{"compound": "trigonal HfTi₃In₂C₂ (hafnium titanium indium carbide)", "space_group": "P3m1, No. 156", "method": "DFT (r2SCAN)", "perceptual lightness L*": 77, "CIE a*": -1, "b* value": 5, "C*ab": 5}
{"compound": "rhombohedral VMo₄ intermetallic", "space_group": "R3̄m, No. 166", "method": "DFT (r2SCAN)", "perceptual lightness L*": 82, "CIE a*": -1, "b* value": 1, "C*ab": 1}
{"compound": "hexagonal YbCo₆Ge₆ (ytterbium cobalt germanide)", "space_group": "P6/mmm, No. 191", "method": "DFT (r2SCAN)", "perceptual lightness L*": 74, "CIE a*": 1, "b* value": 2, "C*ab": 2}
{"compound": "monoclinic Ca₃Zn₂Si₂ (calcium zinc silicide)", "space_group": "C2/m, No. 12", "method": "DFT (r2SCAN)", "perceptual lightness L*": 76, "CIE a*": -1, "b* value": 2, "C*ab": 2}
{"compound": "monoclinic Sr₃Au₃Ga₈ intermetallic", "space_group": "C2/m, No. 12", "method": "DFT (r2SCAN)", "perceptual lightness L*": 83, "CIE a*": 1, "b* value": 3, "C*ab": 3}
{"compound": "Zr2Nb2Rh", "space_group": "I4/mmm", "method": "DFT (r2SCAN)", "perceptual lightness L*": 82, "CIE a*": 1, "b* value": 2, "C*ab": 3}
{"compound": "orthorhombic LaRhAg intermetallic", "space_group": "Cmcm, No. 63", "method": "DFT (r2SCAN)", "perceptual lightness L*": 76, "CIE a*": 4, "b* value": 1, "C*ab": 4}
{"compound": "hexagonal Ti₃PtC₂ (titanium platinum carbide)", "space_group": "P6₃/mmc, No. 194", "method": "DFT (r2SCAN)", "perceptual lightness L*": 78, "CIE a*": 1, "b* value": 9, "C*ab": 9}
{"compound": "orthorhombic CaLa₅Ag₆ intermetallic", "space_group": "Cmmm, No. 65", "method": "DFT (r2SCAN)", "perceptual lightness L*": 77, "CIE a*": -7, "b* value": 9, "C*ab": 11}
{"compound": "orthorhombic Ca₃Mg₄Sn₄ intermetallic", "space_group": "Immm, No. 71", "method": "DFT (r2SCAN)", "perceptual lightness L*": 81, "CIE a*": -4, "b* value": -2, "C*ab": 4}
{"compound": "tetragonal CaYAg₂ intermetallic", "space_group": "P4/mmm, No. 123", "method": "DFT (r2SCAN)", "perceptual lightness L*": 72, "CIE a*": 2, "b* value": 2, "C*ab": 3}
{"compound": "NiAs-type nickel bismuthide", "space_group": "P6₃/mmc, No. 194", "method": "DFT (r2SCAN)", "perceptual lightness L*": 78, "CIE a*": 5, "b* value": -1, "C*ab": 5}
{"compound": "hexagonal Sc₃RuGa₃Sn₂ intermetallic", "space_group": "P6̄2m, No. 189", "method": "DFT (r2SCAN)", "perceptual lightness L*": 76, "CIE a*": -1, "b* value": -6, "C*ab": 6}
{"compound": "orthorhombic La₂Pd₃Au intermetallic", "space_group": "Fmmm, No. 69", "method": "DFT (r2SCAN)", "perceptual lightness L*": 74, "CIE a*": 0.00, "b* value": -3, "C*ab": 3}
{"compound": "Sc2PdGa2", "space_group": "P4/mbm", "method": "DFT (r2SCAN)", "perceptual lightness L*": 77, "CIE a*": -5, "b* value": 5, "C*ab": 7}
{"compound": "monoclinic Pd₃Ag₂As₂ (palladium silver arsenide)", "space_group": "C2/m, No. 12", "method": "DFT (r2SCAN)", "perceptual lightness L*": 78, "CIE a*": 2, "b* value": 7, "C*ab": 7}
{"compound": "Cu2TiSn", "space_group": "Pmmn", "method": "DFT (r2SCAN)", "perceptual lightness L*": 72, "CIE a*": 4, "b* value": 4, "C*ab": 6}
{"compound": "tetragonal Mg₅Rh₄Ir intermetallic", "space_group": "P4/mmm, No. 123", "method": "DFT (r2SCAN)", "perceptual lightness L*": 78, "CIE a*": 2, "b* value": 3, "C*ab": 4}
{"compound": "tetragonal YbAg₂Si₂ (ytterbium silver silicide)", "space_group": "I4/mmm, No. 139", "method": "DFT (r2SCAN)", "perceptual lightness L*": 71, "CIE a*": 0.00, "b* value": 3, "C*ab": 3}
{"compound": "tetragonal MnNi₂Al₅ intermetallic", "space_group": "I4/mmm, No. 139", "method": "DFT (r2SCAN)", "perceptual lightness L*": 80, "CIE a*": 1, "b* value": 2, "C*ab": 2}
{"compound": "tetragonal Mg₄Pt₁₅Al intermetallic", "space_group": "P4/mmm, No. 123", "method": "DFT (r2SCAN)", "perceptual lightness L*": 84, "CIE a*": -3, "b* value": -1, "C*ab": 4}
{"compound": "orthorhombic Y₃Pd₃Al₈ intermetallic", "space_group": "Immm, No. 71", "method": "DFT (r2SCAN)", "perceptual lightness L*": 79, "CIE a*": 3, "b* value": 3, "C*ab": 4}
{"compound": "tetragonal Y₂Pd₄GeSi₃", "space_group": "P4̄m2, No. 115", "method": "DFT (r2SCAN)", "perceptual lightness L*": 77, "CIE a*": 6, "b* value": 10, "C*ab": 11}
{"compound": "tetragonal SrMg₄Pt₂ intermetallic", "space_group": "P4₂/mnm, No. 136", "method": "DFT (r2SCAN)", "perceptual lightness L*": 86, "CIE a*": -3, "b* value": 8, "C*ab": 9}